Computed values

Crystal, Space group, Case, Method, Remark, Result
zinc-blende SiGe, -, "platinum on the silicon site, an ordered alloy, net spin 1 μB at charge +1 and 2 μB at charge 0", r²SCAN, the same atoms are lower as another defect; the spin is unsure; such values missed their lab check, emission bandwidth at 0 K for hole capture by a center of charge 0 0.04 eV
alpha-GaN, -, "rhenium on the gallium site, net spin 1 μB at charge +3 and 2 μB at charge +2", HSE06, such values missed their lab check, free-to-bound emission linewidth at 0 K (electron capture in charge state +3) 0.45 eV
monoclinic HfO2, P2_1/c, "hydrogen-fluorine pair (H_i–F_O), on the O site with 3 Hf neighbours at a mean 2.08 Å, net spin 1 μB at charge +1 and 0 μB at charge 0, in a metastable form at charge 0", DD-r²SCAN, one charge is never the lowest (negative U); a lower electronic state was found; the host also self-traps holes; such values missed their lab check, emission bandwidth at 0 K for hole capture by a center of charge 0 0.49 eV
c-Si, -, "interstitial iridium, net spin 0 μB at charge +1 and 1 μB at charge 0", r²SCAN, the spin is unsure; such values missed their lab check, free-to-bound emission linewidth at 0 K (electron capture in charge state +1) 0.08 eV
InGaZnO4, P2/m, "sulfur on the oxygen site, with its cations ordered, on the O site with 2 Ga + 2 Zn neighbours at a mean 1.99 Å, net spin 1 μB at charge +3 and 0 μB at charge +2, in a metastable form at charge +3", HSE06, one charge is never the lowest (negative U); an unsure charge correction; such values missed their lab check, free-to-bound emission linewidth at 0 K (electron capture in charge state +3) 0.42 eV
beta-Si3N4, P63/m, "P on N's site, on the N site with 3 Si neighbours at a mean 1.74 Å, net spin 1 μB at charge -1 and 0 μB at charge -2, in a metastable form at charge -1", DD-r²SCAN, one charge is never the lowest (negative U); such values missed their lab check, free-to-bound emission linewidth at 0 K (electron capture in charge state -1) 0.59 eV; emission bandwidth at 0 K for hole capture by a center of charge -2 0.55 eV
4H-SiC, P6_3mc, "cadmium on the silicon site, on the hexagonal site of Si, net spin 3 μB at charge +1 and 2 μB at charge 0", HISS, such values missed their lab check, free-to-bound emission linewidth at 0 K (electron capture in charge state +1) 0.36 eV; emission bandwidth at 0 K for hole capture by a center of charge 0 0.34 eV
α-Al2O3, -, "interstitial ruthenium, net spin 1 μB at charge -1 and 0 μB at charge -2", HISS, one charge is never the lowest (negative U); such values missed their lab check, emission bandwidth at 0 K for hole capture by a center of charge -2 0.64 eV
beta-Ga2O3, -, "manganese on the gallium site, on the Ga site with 6 O neighbours at a mean 2.00 Å, net spin 3 μB at charge +1 and 4 μB at charge 0", HISS, the host also self-traps holes; such values missed their lab check, emission bandwidth at 0 K for hole capture by a center of charge 0 0.58 eV
α-Ge, -, "substitutional chromium atom, net spin 3 μB at charge -1 and 4 μB at charge -2", HISS, this level is far from its measurements; such values missed their lab check, free-to-bound emission linewidth at 0 K (electron capture in charge state -1) 0.06 eV
rutile TiO2, -, "silver on the titanium site, net spin 1 μB at charge -2 and 0 μB at charge -3", HISS, depends on the cell's size; the host also self-traps holes; such values missed their lab check, emission bandwidth at 0 K for hole capture by a center of charge -3 0.49 eV
wurtzite AlN, P63mc, "Ca on Al's site, net spin 2 μB at charge +1 and 1 μB at charge 0", HISS, such values missed their lab check, free-to-bound emission linewidth at 0 K (electron capture in charge state +1) 0.57 eV
HfZrO4, Pc, "copper on the hafnium site, net spin 2 μB at charge -1 and 1 μB at charge -2", DD-r²SCAN, such values missed their lab check, free-to-bound emission linewidth at 0 K (electron capture in charge state -1) 0.57 eV
alpha-quartz SiO2, P3_221, "vacancy-boron pair (v_O–B_Si), net spin 0 μB at charge +1 and 1 μB at charge 0, in a metastable form at charge +1", HISS, such values missed their lab check, emission bandwidth at 0 K for hole capture by a center of charge 0 0.77 eV
monoclinic ZrO2, P21/c, "Al on Zr's site, net spin 1 μB at charge 0 and 0 μB at charge -1", HISS, the same atoms are lower as another defect; such values missed their lab check, free-to-bound emission linewidth at 0 K (electron capture in charge state 0) 0.60 eV
zinc-blende InP, F-43m, "gallium on the phosphorus site, net spin 2 μB at charge 0 and 1 μB at charge -1", DD-r²SCAN, the spin is unsure; such values missed their lab check, emission bandwidth at 0 K for hole capture by a center of charge -1 0.14 eV